- CsThRu4As4 (#123): r²SCAN ΔEf -0.62 eV per atom
- TeSe3 (#152), (02-21) surface: r²SCAN+rVV10 surface formation energy 0.23 J m-2
- BaPdSnSe4 (#140): r²SCAN V/N 31.1 Å³ per atom
- NaCo2As2 (#139): a learned potential, on slabs that it relaxed and DFT didn't average surface energy of the equilibrium crystal shape from slabs relaxed with a machine-learned potential rather than DFT 0.82 J m-2, Wulff area fraction of the main facet family from slabs relaxed with a machine-learning potential but not with DFT 36 %, Wulff shape flatness (MLIP-relaxed slabs, no DFT relaxation) 2.49, Wulff shape elongation (MLIP-relaxed slabs, no DFT relaxation) 1, sphericity of the equilibrium crystal shape from slabs relaxed with a machine-learning potential rather than DFT 0.83
- K4PbF6 (#167): r²SCAN+rVV10 V/N 18.7 Å³ per atom
- H3P5O9 (#2), (001) surface, another termination: r²SCAN (remark: perhaps lowered by a distortion) surface formation energy 0.21 J m-2
- AgBi (Pmma): optB86b-vdW ΔEf 0.06 eV per atom
- Mg12Zn12In2Te13Se13 (#146): HSEsol volumetric mass density 4.62 g/cm³
- Ru2Rh3 (R-3m): r²SCAN modulus of elasticity in shear 152 GPa, Young's modulus of elasticity 390 GPa
- LiGdHg4Cd6Te6Se6 (P1): r²SCAN+rVV10 modulus of elasticity in shear 10 GPa, Young's modulus of elasticity 29 GPa
- Sr4LaAsSe4 (#84): r²SCAN+rVV10 modulus of elasticity in shear 33 GPa, Young's modulus of elasticity 82 GPa
- Sn9Te10 (#123): r²SCAN+rVV10 ΔEf -0.23 eV per atom
- Sr2BiAlO6 (#14): HSE calculated smallest direct gap 2.39 eV, calculated band gap including spin-orbit coupling 2.42 eV
- LiCa2Os3 (P63/mmc): r²SCAN volumetric mass density 10.13 g/cm³, cohesive energy of the solid 4.97 eV per atom, DOS at the Fermi level 0.356 per eV per atom
- Bi4As3Se (#6), (011) surface: RPBE surface formation energy 0.13 J m-2
- La3CBi (Pnma), (112) surface: r²SCAN surface formation energy 0.71 J m-2
- Ti3Si2N6 (#166): r²SCAN volumetric mass density 4.26 g/cm³, formation energy ΔEcp relative to the most competing phases 73 meV/atom, cohesive energy of the solid 6.28 eV per atom, DOS at the Fermi level 0.21 per eV per atom
- Y5As4Te (#71), neutral vacant Te site, at the Te-rich extreme: r²SCAN+rVV10 formation energy 3.78 eV
- Co2ZrO6 (Pbcn): r²SCAN V/N 9.4 Å³ per atom
- PbO (P-43m): r²SCAN volumetric mass density 8.48 g/cm³, cohesive energy of the solid 4.00 eV per atom [lab value: PbO (phase not stated): density = 9.53 g/cm³ (specific gravity; yellow lead oxide, sold as litharge), cohesive energy = 661.5 kJ/mol, or 3.428 eV per atom (standard enthalpy of atomisation at 298 K)]
- La5CSb3 (P63/mcm), (11-22) surface: r²SCAN surface formation energy 0.80 J m-2
- LiCuMgSiO4 (#7): derived from HSE06, and from the study of self-trapping (r²SCAN, with the carrier's self-interaction removed), with any spin-orbit correction calculated conduction band minimum relative to the small hole polaron level, with any spin-orbit correction to Eg 1.25 eV
- Nd24C2O35 (P-1): r²SCAN V/N 15.6 Å³ per atom
- In2GaAlAs4 (I-4): r²SCAN+rVV10 volumetric mass density 5.16 g/cm³, cohesive energy of the solid 3.48 eV per atom
- UB2 (#191), Cu interstitial: GGA-PBEsol (remark: with one B atom pushed out of its site) binding energy of an extra copper atom to the host lattice -5.81 eV, change in cell volume induced by one extra copper atom 16.8 Å3
- Ba2O(O2) (#60): r²SCAN volumetric mass density 5.72 g/cm³, cohesive energy of the solid 4.79 eV per atom
- Hf3ZrO8 (P1): r²SCAN volumetric mass density 9.33 g/cm³, formation energy ΔEcp relative to the most competing phases 20 meV/atom, cohesive energy of the solid 7.73 eV per atom
- Hf2N2Po (#15), start: r²SCAN: GW (G0W0 from r²SCAN) calculated band gap Eg 1.78 eV
- Mg32InBi26 (#162): r²SCAN+rVV10 net magnetic moment μ 0.00 μ_B/atom
- ZnGa2SiAs4 (#111): r²SCAN+rVV10 shallow-donor binding energy in the hydrogenic effective-mass approximation 14.3 meV, donor Bohr radius 38.1 Å, static dielectric constant for point-charge screening 13.3
- Bi2(SeO4)3 (#148): HSE calculated smallest direct gap 4.86 eV, calculated band gap including spin-orbit coupling 4.16 eV
- Ag2BeHfTe4 (P-42m), Ta on Hf's site: the study of a defect in HSE06 (with r²SCAN's lattice and size correction) tantalum donor binding energy below the conduction band edge with the HSE06 hybrid functional 0.74 eV, HSE06-calculated depth ΔE of the deepest defect level from the closer of Ec and Ev 0.74 eV